r²SCAN gives BrClPb (space group P2_1/m, no. 11) a ρ of 5.64 g cm⁻³ and a signed distance to the hull of all other phases (positive above) of 16 meV atom⁻¹.
r²SCAN gives CaCs2O4Sn (space group Cmc2_1, no. 36) a ρ of 4.28 g cm⁻³ and an energy of cohesion of 4.27 eV per atom.